At the HISS level, a (10-10) film of Rb2AgRhCl6 (about 12 Å thick (on the ordered crystal's own axes), with Na for the outermost Rb) shows a calculated Eg (direct) of 3.669 eV.
According to HSE06 hybrid DFT, the (010) surface of Sc3BiS6 in P21/m (7.5 Å film) has a calculated Eg (direct) of 2.554 eV.
At the DFT (PBEsol) level, the (1 1 0) face of Ge2Se2SnTe in Cmc21, #36 (film thickness 17.1 Å) shows a calculated Eg (direct) of 0.617 eV.
At the DFT (PBEsol) level, the (10-10) face of Pb4S2SeTe in R-3m, #166 (film thickness 5.0 Å) shows a calculated Eg (direct) of 0.780 eV.
At the N12-SX level, the (0 1 0) face of GaPRb in C2/m, #12 (film thickness 5.9 Å) shows a calculated Eg (direct) of 1.024 eV.
According to r2SCAN+D4, the (1 0 0) face of Au2Se4SiSr in I222, #23 (film thickness 9.8 Å) has a calculated Eg (direct) of 1.851 eV.
According to r2SCAN+D4, the (11-20) face of BGa4P4Sb in R3m, #160 (film thickness 3.8 Å) has a calculated Eg (direct) of 1.636 eV.
According to HSE12s, the (0 1 0) face of Ge4SiSn in Cm, #8 (H-passivated thin film, t = 4.1 Å) has a calculated Eg (direct) of 2.678 eV.
At the r2SCAN+SOC level, the (1 0 0) face of AgCl6InK in C2, #5 (film thickness 13.8 Å) (remark: doubtful: the gap is so narrow that the bands may be crossed or inverted) shows a calculated Eg (direct) of 0.058 eV.
At the r2SCAN+D3(BJ)-ATM level, the (0 1 0) face of BiO6ScSr2 in P21/c, #14 (film thickness 11.6 Å) shows a calculated Eg (direct) of 1.560 eV.
At the BEEF-vdW level, the (0 1 0) face of PdSrTe3Zr in P21/m, #11 (film thickness 8.2 Å) shows a calculated Eg (direct) of 0.683 eV.
According to HSEsol, the (100) surface of Cd2Hg2ZnTe5 in I-4m2 (9.1 Å film) has a calculated Eg (direct) of 1.574 eV.
At the HSE12 level, CaCl2-type platinum dioxide shows a calculated Eg (direct) of 2.794 eV.
According to HISS, the (10-10) face of IST in P-3m1, #164 (film thickness 7.5 Å) has a calculated Eg (direct) of 0.731 eV.
At the HSE06 hybrid DFT level, the (010) surface of MgCd2Te3 in Cc (6.9 Å film) shows a calculated Eg (direct) of 2.570 eV.
According to HISS, Ba2BiHgSb in Cmc21, #36 has a calculated Eg (direct) of 0.395 eV.
According to DFT-LDA, Br2F3Tl5 in C2/m, #12 has a calculated Eg (direct) of 2.150 eV.
At the rSCAN level, a nanosheet of BiSbSeTe2 in R3m, #160 (N = 2 layers) shows a calculated Eg (direct) of 0.819 eV.
At the revTPSS level, the (010) surface of CaWO4 in P2/c (5.8 Å film) shows a calculated Eg (direct) of 4.547 eV.
According to HSE06 hybrid DFT, the (1 0 0) face of KSe2Tl in I4/mcm, #140 (film thickness 12.0 Å) has a calculated Eg (direct) of 2.222 eV.
According to HISS, the (11-20) face of CsHNaP in P3m1, #156 (film thickness 5.1 Å) has a calculated Eg (direct) of 1.163 eV.
According to HSEsol+SOC, the (100) surface of Ag2AuVS4 in I-42m (11.1 Å film) has a calculated Eg (direct) of 1.145 eV.
At the HSE03 level, a (110)-oriented film of radium telluride (ca. 13 Å thick) shows a calculated Eg (direct) of 1.848 eV.
According to HSE06 hybrid DFT, the (1 0 0) face of Al3As3In2P2 in C2, #5 (film thickness 18.2 Å) has a calculated Eg (direct) of 1.888 eV.